Computed values

1. fluorinated α-Al2O3 (0001) surface with an F coverage of 10.2 nm⁻², ligand transfer F* + SiCl3(CH3) → Cl* + SiFCl2(CH3), which hands Cl to a top Al atom (originally bonded to 2 O and 2 F), surface area of 1.37 nm² per cell: HSE06-D3(BJ)//r2SCAN+rVV10 (remark: not checked against measurements; the starting site has a lower form) energy of the lowest-energy bound state located relative to the separated reactants -1.07 eV, ΔE_r from the lowest-energy bound state found to the separated products 0.73 eV
2. fluorinated β-Ga2O3(010), with 11.6 F per nm², ligand transfer F* + SiBr(CH3)3 → Br* + SiF(CH3)3, which hands Br to a top Ga atom (originally bonded to 3 F and 2 O), 1.37 nm² cell: rev-vdW-DF2//r2SCAN+rVV10 (remark: not checked against measurements; the surface is metastable, as it has a lower form) energy of the lowest-energy bound state located relative to the separated reactants -1.87 eV
3. α-AlF3(01-12) at its sixfold site, ligand transfer F* + NbCl5 → Cl* + NbFCl4, which hands Cl to a top Al atom (originally bonded to 6 F), 1.92 nm² cell: ωB97M-V//r2SCAN+rVV10 (remark: not checked against measurements) energy of the lowest-energy bound state located relative to the separated reactants -2.11 eV, ΔE_r from the lowest-energy bound state found to the separated products 2.14 eV
4. glassy HfF4, ligand transfer F* + Ga(CH3)3 → CH3* + GaF(CH3)2, which hands CH3 to a top Hf atom (originally bonded to 6 F), surface area of 1.39 nm² per cell: r2SCAN+rVV10 (remark: not checked against measurements; one site of one small amorphous model) energy of the lowest-energy bound state located relative to the separated reactants -1.13 eV, ΔE_r from the lowest-energy bound state found to the separated products 2.11 eV
5. LaF3(0001) facet, ligand transfer F* + SiBr(CH3)3 → Br* + SiF(CH3)3, which hands Br to a top La atom (originally bonded to 9 F), surface area of 1.33 nm² per cell: ωB97M-V//r2SCAN+rVV10 (remark: not checked against measurements) energy of the lowest-energy bound state located relative to the separated reactants -1.54 eV, ΔE_r from the lowest-energy bound state found to the separated products 0.84 eV
6. amorphous-phase HfO2, θ(F) = 6.7 nm⁻², ligand transfer F* + GaCl3 → Cl* + GaFCl2, which hands Cl to a top Hf atom (originally bonded to 5 F and 1 O), surface area of 1.19 nm² per cell: r2SCAN+rVV10 (remark: not checked against measurements; one patch of a glass that a learned potential made; the surface is metastable, as it has a lower form) energy of the lowest-energy bound state located relative to the separated reactants -1.80 eV, ΔE_r from the lowest-energy bound state found to the separated products 2.39 eV
7. (01-12) GaF3 at the fivefold site, ligand transfer F* + SiCl3(CH3) → Cl* + SiFCl2(CH3), which hands Cl to a top Ga atom (originally bonded to 5 F), surface area of 2.01 nm² per cell: ωB97M-V//r2SCAN+rVV10 (remark: not checked against measurements) energy of the lowest-energy bound state located relative to the separated reactants -1.59 eV